Calculated properties

We ran a tunnelling model on HSE06 (our DFT code, unrelaxed) on the in-film Se-on-Si substitution with 7 Ti and 2 Si neighbours at the a-Ti0.50Si0.50-on-Si contact (site 6, wide sample 3) and found that its log10(ρc [Ω·cm²]) is -9.28. When P substituting for Si in atomic plane 2 of the interface between amorphous Ti0.50(Si,Ge)0.50 and Si0.5Ge0.5 (site 1, coordinated by 3 Ge and 1 Si, sample 4) is calculated with a tunnelling model on r2SCAN (VASP, relaxed, force limit: 0.01), the log10(ρc [Ω·cm²]) is -9.23. We ran a tunnelling model on r2SCAN (VASP, relaxed) on the in-film Sb-on-Si substitution with 4 Ti and 3 Si neighbours at the a-Ti0.50Si0.50-on-Si contact (site 10, wide sample 10) and found that its log10(ρc [Ω·cm²]) is -9.17. When the Ga impurity occupying Si site 5 in layer 1 of an amorphous Ti0.50Si0.50 contact to Si (1 Ti and 4 Si neighbors, wide sample 6) is calculated with a tunnelling model on r2SCAN (VASP, relaxed), the log10(ρc [Ω·cm²]) is -8.98. We ran a tunnelling model on HSE06 + spin-orbit coupling on B_Ge at the a-Ti0.62(Si,Ge)0.38/Si0.5Ge0.5 contact (plane 2, site 3, 2 Ge + 2 Si neighbours, sample 1) and found that its log10(ρc [Ω·cm²]) is -9.20. We ran a tunnelling model on r2SCAN (VASP, relaxed, spin orbit: False) on In_Si at the a-Ti0.33Si0.67/Si contact (plane 2, site 4, 4 Si neighbours, sample 4) and found that its log10(ρc [Ω·cm²]) is -9.32. We ran a tunnelling model on r2SCAN (VASP, relaxed, spin orbit: False) on B_Si at the a-Hf0.50Si0.50/Si contact (plane 2, site 1, 4 Si neighbours, sample 1) and found that its log10(ρc [Ω·cm²]) is -9.16. We ran a tunnelling model on HSE06 + spin-orbit coupling on As_Ge in the film at the a-Ti0.50(Si,Ge)0.50/Si0.5Ge0.5 interface (wide sample 6, site 24, coordinated by 7 Ti) and found that its log10(ρc [Ω·cm²]) is -8.58. When Sn for Si in plane 4 (site 1, with 4 Si as neighbours) at a contact of amorphous Hf0.50Si0.50 on Si, sample 4 is calculated with a tunnelling model on HSE06 + spin-orbit coupling, the log10(ρc [Ω·cm²]) is -9.22. When P for Si in plane 3 (site 1, with 4 Si as neighbours) at a contact of amorphous Zr0.50Si0.50 on Si, sample 3 is calculated with a tunnelling model on r2SCAN (VASP, relaxed), the log10(ρc [Ω·cm²]) is -9.54. When Al for Si in plane 5 (site 1, with 1 Ge and 3 Si as neighbours) at a contact of amorphous Ti0.33(Si,Ge)0.67 on Si0.5Ge0.5, sample 4 is calculated with a tunnelling model on r2SCAN (our DFT code, on VASP's structure, k points: 4), the log10(ρc [Ω·cm²]) is -9.43. When the in-film P-on-Si substitution with 4 Ti and 5 Si neighbours at the a-Ti0.50Si0.50-on-Si contact (site 8, wide sample 4) is calculated with a tunnelling model on HSE06 + spin-orbit coupling, the log10(ρc [Ω·cm²]) is -9.20. When Ga for Si in the film (site 10, with 5 Pt as neighbours) at a contact of amorphous Pt0.50Si0.50 on Si, sample 3 is calculated with a tunnelling model on r2SCAN (VASP, relaxed, datasets: semicore, force limit: 0.015), the log10(ρc [Ω·cm²]) is -9.24. We ran a tunnelling model on r2SCAN (VASP, relaxed) on B_Si at the a-Ti0.50Si0.50/Si contact (plane 2, site 1, 4 Si neighbours, sample 23) and found that its log10(ρc [Ω·cm²]) is -9.09. When S for Si in plane 2 (site 1, with 4 Si as neighbours) at a contact of amorphous Ti0.50Si0.50 on Si, sample 14 is calculated with a tunnelling model on HSE06 + spin-orbit coupling, the log10(ρc [Ω·cm²]) is -9.12. We ran a tunnelling model on r2SCAN (VASP, unrelaxed) on the arsenic dopant replacing silicon at site 1 of atomic plane 5 (coordinated by 4 Si) at the interface between silicon and amorphous Ti0.50Si0.50, wide sample 1 and found that its log10(ρc [Ω·cm²]) is -9.51. We ran a tunnelling model on r2SCAN (VASP, relaxed) on the P dopant occupying Si site 1 in plane 1 of an amorphous Pt0.50Si0.50 contact to Si (2 Pt and 2 Si nearest neighbors, sample 2) and found that its log10(ρc [Ω·cm²]) is -8.93. When Sn_Si at the a-Zr0.50Si0.50/Si contact (plane 4, site 1, 4 Si neighbours, sample 2) is calculated with a tunnelling model on HSE06 + spin-orbit coupling, the log10(ρc [Ω·cm²]) is -9.01. When Sb_Si at the a-Ni0.50Si0.50/Si contact (plane 4, site 1, 4 Si neighbours, sample 3) is calculated with a tunnelling model on r2SCAN (VASP, relaxed), the log10(ρc [Ω·cm²]) is -9.48. When Sb for Si in plane 2 (site 1, with 4 Si as neighbours) at a contact of amorphous Co0.50Si0.50 on Si, sample 2 is calculated with a tunnelling model on HSE06 (VASP, unrelaxed), the log10(ρc [Ω·cm²]) is -9.23. We ran a tunnelling model on r2SCAN (VASP, relaxed) on Sb for Si in the film (site 11, with 7 Ti and 3 Si as neighbours) at a contact of amorphous Ti0.50(Si,Ge)0.50 on Si0.5Ge0.5, wide sample 3 and found that its log10(ρc [Ω·cm²]) is -9.01. We ran a tunnelling model on HSE06 + spin-orbit coupling on substitutional In on Ge site 3, coordinated by 3 Ti, 1 Ge and 2 Si, in atomic layer 1 of the Si0.5Ge0.5/amorphous Ti0.62(Si,Ge)0.38 interface (sample 3) and found that its log10(ρc [Ω·cm²]) is -8.91. When B_Si at the a-Zr0.50Si0.50/Si contact (plane 2, site 1, 4 Si neighbours, sample 3) is calculated with a tunnelling model on HSE06 + spin-orbit coupling, the log10(ρc [Ω·cm²]) is -8.81. When Se_Ge at the a-Ti0.50(Si,Ge)0.50/Si0.5Ge0.5 contact (plane 3, site 3, 2 Ge + 2 Si neighbours, sample 10) is calculated with a tunnelling model on r2SCAN (VASP, relaxed), the log10(ρc [Ω·cm²]) is -9.49. We ran a tunnelling model on r2SCAN (VASP, relaxed, force limit: 0.015, k points: 4, spin orbit: False) on Sb for Si in plane 4 (site 1, with 4 Si as neighbours) at a contact of amorphous Pt0.50Si0.50 on Si, sample 1 and found that its log10(ρc [Ω·cm²]) is -9.47. When Al for Si in plane 2 (site 1, with 1 Ti and 4 Si as neighbours) at a contact of amorphous Ti0.50Si0.50 on Si, sample 11 is calculated with a tunnelling model on r2SCAN (VASP, relaxed), the log10(ρc [Ω·cm²]) is -8.90. We ran a tunnelling model on HSE06 + spin-orbit coupling on Ga replacing Si in atomic layer 1 of the interface between amorphous Ti0.50(Si,Ge)0.50 and Si0.5Ge0.5 (site 1, coordinated to 3 Ge and 1 Si, wide sample 10) and found that its log10(ρc [Ω·cm²]) is -9.06. We ran a tunnelling model on r2SCAN (VASP, relaxed) on Sb for Si in plane 2 (site 4, with 1 Ni, 2 Ge and 2 Si as neighbours) at a contact of amorphous Ni0.50(Si,Ge)0.50 on Si0.5Ge0.5, sample 4 and found that its log10(ρc [Ω·cm²]) is -9.13. When B for Si in plane 2 (site 1, with 4 Si as neighbours) at a contact of amorphous Ni0.50Si0.50 on Si, sample 1 is calculated with a tunnelling model on r2SCAN (VASP, relaxed), the log10(ρc [Ω·cm²]) is -9.21. When Ga substituting for Si in atomic plane 4 of the interface between amorphous Ni0.50(Si,Ge)0.50 and Si0.5Ge0.5 (site 2, coordinated by 2 Ge and 2 Si, sample 1) is calculated with a tunnelling model on r2SCAN (VASP, relaxed), the log10(ρc [Ω·cm²]) is -9.42. We ran a tunnelling model on HSE06 + spin-orbit coupling on Al_Si at the a-Co0.50Si0.50/Si contact (plane 4, site 1, 4 Si neighbours, sample 1) and found that its log10(ρc [Ω·cm²]) is -9.34. We ran a tunnelling model on HSE06 + spin-orbit coupling on B in a void of the film (site 1, with 2 Co as neighbours) at a contact of amorphous Co0.50Si0.50 on Si, sample 4 and found that its log10(ρc [Ω·cm²]) is -8.98.